Simulation summary

CH7N7O4 (No. 7), +1.5% (001) biaxial strain by rVV10 (remark: doubtful) => hole effective mass (harmonic mean over directions) 4.655 m_e
TiMo2S8 (No. 164) by r²SCAN+D3(BJ) => hole effective mass (harmonic mean over directions) 0.678 m_e
Fe2As2N3Br3 (No. 1) by HSE06 (remark: doubtful) => hole effective mass (harmonic mean over directions) 0.777 m_e
SrPb5Te6 (No. 12), +3% (001) biaxial strain by r2SCAN => hole effective mass (harmonic mean over directions) 0.201 m_e, total energy per atom referenced to zero strain 10.81 meV per atom, mean in-plane normal stress in the tension-positive convention 1.606 GPa
ordered AgAlS1.5Te0.5 (No. 5) by LDA (remark: doubtful) => hole effective mass (harmonic mean over directions) 0.434 m_e
NaSbO3 (Cmcm), -2% uniaxial strain along [010] by optB88-vdW => hole effective mass (harmonic mean over directions) 1.558 m_e
BeMg7S6Se2 (P3m1) by r²SCAN+rVV10 => hole effective mass (harmonic mean over directions) 0.722 m_e
WMoO6, sheet by LDA+SOC => hole effective mass (harmonic mean over directions) 1.196 m_e
SiC2N4 (No. 224), +2% (001) biaxial strain by WC (remark: doubtful) => hole effective mass (harmonic mean over directions) 0.850 m_e
RbHg2GaTe4 (No. 23), lattice fixed to that of RbHg2InTe4 by PBEsol (remark: doubtful) => hole effective mass (harmonic mean over directions) 0.860 m_e
Mg2LaZnAs3 (No. 194), lattice fixed to that of Mg2LaZnP3 by v2-sregTM => hole effective mass (harmonic mean over directions) 0.225 m_e
wurtzite ZnTe (P63mc), +2% uniaxial strain along [11-20], other dimensions held by rMGGAC => hole effective mass (harmonic mean over directions) 0.380 m_e [measured: unstrained ZnTe (phase not stated): hole mass 0.6 m_e (300 K, zincblende and wurtzite not distinguished)]